DFT results

With LDA, we obtain for Bi₂NiEr₂ in P4̄m2, No. 115 a formation enthalpy of -0.8 eV atom⁻¹.
With band alignment in G0W0 (on r²SCAN's bands), we obtain for a (001)-oriented InLiGeO₄ surface in P4₁22, No. 91 an ionization energy (G0W0) of 9.73 eV and a depth of the G0W0 conduction band minimum below the vacuum level at the most stable surface of 4.91 eV.